| compound | theory | remark | thermodynamic threshold (T = 0 K) [eV] |
|---|---|---|---|
| loss of Cl⁻ from SbFCl<sub>2</sub> on gas-phase electron attachment to leave neutral SbFCl | PBE0-D3(BJ)//ωB97X-D3(BJ) | not checked against measurements | -0.04 |
| gas-phase dissociative electron attachment e⁻ + B(OiPr)2 → B(OiPr) + OiPr⁻ | ωB97M-V//ωB97X-D3(BJ) | not checked against measurements | 1.80 |
| gas-phase dissociative ionization e⁻ + Al(C5Me5) → Al⁺ + C5Me5 + 2 e⁻ | r2SCAN-D4//ωB97X-D3(BJ) | not checked against measurements | 9.81 |
| gas-phase dissociative electron attachment e⁻ + InMe(NHtBu) → InMe + NHtBu⁻ | B2GP-PLYP-D3(BJ)//ωB97X-D3(BJ) | not checked against measurements | 0.66 |
| ion-pair production in the gas phase (e + BH<sub>2</sub>(AsH<sub>3</sub>) → AsH<sub>3</sub>⁺ + BH<sub>2</sub>⁻ + e) | ωB97M-V//ωB97X-D3(BJ) | not checked against measurements; a ground state's spin is unsure; the neutral has a lower form | 10.48 |
| gas-phase ion-pair formation e⁻ + SbMe3 → SbMe2⁺ + CH3⁻ + e⁻ | r2SCAN-D4//ωB97X-D3(BJ) | not checked against measurements | 10.02 |
| Mo⁺ + Cl⁻ ion-pair channel in gas-phase electron–MoCl collisions | ωB97M-V//ωB97X-D3(BJ) | not checked against measurements | 7.18 |
| gas-phase ion-pair formation e⁻ + GaEtCl2 → GaEtCl⁺ + Cl⁻ + e⁻ | PBE0-D3(BJ)//ωB97X-D3(BJ) | not checked against measurements | 7.65 |
| reaction FeI(CO)<sub>3</sub>(g) + e⁻ → Fe(CO)<sub>3</sub>⁺(g) + I(g) + 2e⁻ | B2GP-PLYP-D3(BJ)//ωB97X-D3(BJ) | not checked against measurements; a ground state's spin is unsure | 9.92 |
| gas-phase dissociative ionization e⁻ + Ga(MeCp)Me → Ga(MeCp) + CH3⁺ + 2 e⁻ | PBE0-D3(BJ)//ωB97X-D3(BJ) | not checked against measurements | 10.34 |
| gas-phase dissociative electron attachment e⁻ + AlMe2(NEt2) → AlMe(NEt2) + CH3⁻ | B2GP-PLYP-D3(BJ)//ωB97X-D3(BJ) | not checked against measurements | 3.55 |
| the gas-phase dissociative ionization e⁻ + IrCp(C2H4)(CO) → IrCp(CO)⁺ + C2H4 + 2 e⁻ | B2GP-PLYP-D3(BJ)//ωB97X-D3(BJ) | not checked against measurements | 9.77 |
| loss of O⁻ from POCl<sub>2</sub> on gas-phase electron attachment to leave neutral PCl<sub>2</sub> | PBE0-D3(BJ)//ωB97X-D3(BJ) | not checked against measurements | 3.40 |
| gas-phase dissociative electron attachment e⁻ + SiHMeCl → SiHCl + CH3⁻ | CCSD(T)//ωB97X-D3(BJ) | not checked against measurements | 2.36 |
| the gas-phase dissociative ionization e⁻ + SiH2(OH)2 → SiH(OH)2⁺ + H + 2 e⁻ | B2GP-PLYP-D3(BJ)//ωB97X-D3(BJ) | not checked against measurements | 10.73 |
| the gas-phase dissociative ionization e⁻ + SiF(NHMe) → SiF⁺ + NHMe + 2 e⁻ | ωB97M-V//ωB97X-D3(BJ) | not checked against measurements | 11.60 |